Simulation summary

Within r²SCAN+SOC, Al incorporated on the Sn sublattice in Heusler ZrRu₂Sn (1 in 8) is found to have a substitution energy of -0.58 eV.
N substituting for O (site 1 of 3) in CdGa2O4 [Ama2] (1 in 24) was studied in SevenNet-l3i5 (machine-learned potential), where its substitution energy equals 4.21 eV.
Within SevenNet-0 (machine-learned potential), Cu incorporated on the Co sublattice (next to 12 Co) in cubic IrCo₇ [Fm3̄m, No. 225] (1 in 28) is found to have a substitution energy of 0.25 eV.
Within GAM, Pt substituting for Ge (site 2 of 3) in IrGe4 [P3121] (1 in 24) (remark: doubtful: it includes the strain energy of another functional's geometry) is found to have a substitution energy of 0.38 eV.
Within PBEsol, As incorporated on the Te sublattice (4-fold site) in monoclinic AuInTe₂ [P2₁, No. 4] (1 in 16) is found to have a substitution energy of 0.62 eV.
Within PBEsol, Li substituting for Zn in ScHfRhZn [P4mm] (1 in 8) is found to have a substitution energy of 0.92 eV.
Te incorporated on the S sublattice in hexagonal Y₄SnN₂S [P6̄m2, No. 187] (1 in 4) was studied in BLYP (remark: doubtful: it includes the strain energy of another functional's geometry), where its substitution energy equals 2.65 eV.
Within MACE-MPA-0 (machine-learned potential), Sc incorporated on the U sublattice in cubic UAl₂ [Fd3̄m, No. 227] (1 in 8) is found to have a substitution energy of -0.80 eV.
Sb incorporated on the Si sublattice (next to 5 Si, 4 V and 1 W) in tetragonal VW₂MoSi₈ [P4/mmm, No. 123] (1 in 32) was studied in r²SCAN+D3(BJ), where its substitution energy equals 1.81 eV.
Y incorporated on the Ca sublattice (next to 3 Ag, 6 P and 3 Zn) in trigonal Ca₃Ag₂Zn₂P₄ [P3̄m1, No. 164] (1 in 9) was studied in PET-MAD-S 1.6 (machine-learned potential), where its substitution energy equals -0.01 eV.
Sb incorporated on the P sublattice (next to 1 Al and 3 Ga) in monoclinic Ga₆AlP₂As₅ [Cm, No. 8] (1 in 6) was studied in r2SCAN, where its substitution energy equals 0.91 eV.
Within r2SCAN, As incorporated on the Ge sublattice in orthorhombic Si₄C₃Ge [Amm2, No. 38] (1 in 4) is found to have a substitution energy of -0.64 eV.
Co incorporated on the Ti sublattice (15-fold site) in hexagonal Ti₅Si₃ (1 in 20) was studied in mBEEF (remark: doubtful: it includes the strain energy of another functional's geometry), where its substitution energy equals 1.78 eV.
Na incorporated on the Ca sublattice (next to 8 In, 3 Pt and 2 Sn) in monoclinic Ca₂Pt₂In₃Sn [Cm, No. 8] (1 in 8) was studied in HSE06 (remark: doubtful: it includes the strain energy of another functional's geometry), where its substitution energy equals 1.24 eV.
Cu incorporated on the Ag sublattice in cubic TaCo₄Ag [F4̄3m, No. 216] (1 in 4) was studied in PBEsol, where its substitution energy equals -0.38 eV.
Cu incorporated on the Au sublattice in tetragonal Au₂In [I4/mmm, No. 139] (1 in 18) was studied in SevenNet-0 (machine-learned potential), where its substitution energy equals 0.31 eV.
Within TM, Hg substituting for Al (site 2 of 2) in GaAl3N4 [P-4m2] (1 in 24) (remark: doubtful: it includes the strain energy of another functional's geometry) is found to have a substitution energy of 6.95 eV.
Within PET-MAD-S 1.6 (machine-learned potential), Zn incorporated on the In sublattice in hexagonal InAl₂C [P6₃/mmc, No. 194] (1 in 8) is found to have a substitution energy of -0.12 eV.
Ni incorporated on the Cu sublattice (next to 12 Cu) in tetragonal AgCu₄ [I4/mmm, No. 139] (1 in 20) was studied in PBEsol, where its substitution energy equals 0.01 eV.
Within PBEsol, Ag substituting for Ga in zinc-blende GaN [F-43m] (1 in 16) is found to have a substitution energy of 5.66 eV.
Within r2SCAN, Co incorporated on the Ni sublattice (4-fold site) in orthorhombic Ca₂Ni₃GaSi₄ [C222, No. 21] (1 in 9) is found to have a substitution energy of 0.63 eV.
Within LDA, Hf substituting for Cd in zinc-blende CdTe [F-43m] (1 in 16) (remark: doubtful) is found to have a substitution energy of 1.67 eV.
Within r2SCAN, Fe incorporated on the Cu sublattice in monoclinic CuWO₃F₂ [P2₁/m, No. 11] (1 in 4) is found to have a substitution energy of -1.86 eV.
Ag incorporated on the Si sublattice in monoclinic Cu₂SiS₃ (1 in 6) was studied in LDA (remark: doubtful: it includes the strain energy of another functional's geometry), where its substitution energy equals 2.24 eV.
Au incorporated on the Ru sublattice in L12 NbRu₃ (1 in 24) was studied in SG4 (remark: doubtful: it includes the strain energy of another functional's geometry), where its substitution energy equals -0.21 eV.
B incorporated on the Zn sublattice (site 1 of 4) in triclinic Cd₂Zn₄SeTe₅ [P1, No. 1] (1 in 8) was studied in HSE06, where its substitution energy equals 3.90 eV.
Within HSE06, Si incorporated on the Ge sublattice (4-fold site) in orthorhombic La₂Au₄GaGe₃ [C222, No. 21] (1 in 9) is found to have a substitution energy of 0.03 eV.
Ag substituting for Cu in LaYPdCu [F-43m] (1 in 8) was studied in MACE-MPA-0 (machine-learned potential), where its substitution energy equals -0.20 eV.
Within PBEsol, Sb incorporated on the P sublattice (next to 1 B) in trigonal Al₂BP₂As [P3m1, No. 156] (1 in 18) is found to have a substitution energy of 2.11 eV.
Within r2SCAN, Cs incorporated on the Rb sublattice in tetragonal Rb₂ZrBr₆ [I4/m, No. 87] (1 in 8) is found to have a substitution energy of -0.23 eV.
Within vdW-DF-cx, P incorporated on the O sublattice in 2H-AgAlO₂ (1 in 16) (remark: doubtful: it includes the strain energy of another functional's geometry) is found to have a substitution energy of 6.60 eV.
Sc incorporated on the Zr sublattice (13-fold site) in monoclinic Co₂Zr₃Si₄ [C2/m, No. 12] (1 in 9) was studied in r2SCAN, where its substitution energy equals 0.01 eV.